(11-20) BiIn$_{5}$Sb$_{4}$ surface (No. 160), slab thickness = 9.3 Å / PBEsol / E$_{vac}$ − E$_{VBM}$: 4.48 eV